Calculated properties

Within r2SCAN meta-GGA, KZnInCl6 (P312, trigonal) is found to have a hole effective mass (harmonic mean over directions) of 2.410 m0, a Voigt–Reuss–Hill shear modulus of 8.96 GPa, an isotropic Young's modulus in the Voigt–Reuss–Hill (VRH) scheme of 23.52 GPa, a C11 of 47.92 GPa and a C12 of 22.90 GPa.

ordered Tl2Cd0.5Hg0.5SiS4 (P-42m, tetragonal) was studied in MVS, where its hole effective mass (harmonic mean over directions) equals 0.717 m0 and its median of the energy distribution of optical transitions equals 5.450 eV.

face-centered cubic Ar (external pressure of 6 GPa) was studied in DFT-LDA, where its hole effective mass (harmonic mean over directions) equals 1.217 m0.

Within rVV10, C8H7BrSe2 (P-1) is found to have a hole effective mass (harmonic mean over directions) of 1.680 m0, a Voigt–Reuss–Hill shear modulus of 5.25 GPa, an isotropic Young's modulus in the Voigt–Reuss–Hill (VRH) scheme of 13.84 GPa and a ν (Hill average) of 0.319.

WSSe (P3m1) (+1.5% biaxial strain in the (0001) plane) was studied in rev-vdW-DF2, where its hole effective mass (harmonic mean over directions) equals 0.845 m0, its elastic strain energy equals 6.503 meV/atom and its average of the two in-plane principal stresses (tension taken as positive) equals 3.625 GPa.

H4GeNI3 (R3) was studied in DFT-LDA (remark: doubtful: it relaxed to a cell whose proportions differ from the given one's by over 8%), where its hole effective mass (harmonic mean over directions) equals 0.110 m0.

Ca2CrO3I (P4/nmm, tetragonal) was studied in HSE06+D3(BJ) (remark: doubtful), where its hole effective mass (harmonic mean over directions) equals 1.413 m0.

ZnSnAsP (I212121, orthorhombic) ([100] axis strained uniaxially by +3.6%) was studied in PBEsol+U, where its hole effective mass (harmonic mean over directions) equals 0.082 m0, its elastic strain energy equals 5.915 meV/atom and its σ (uniaxial, tension positive) equals 2.376 GPa.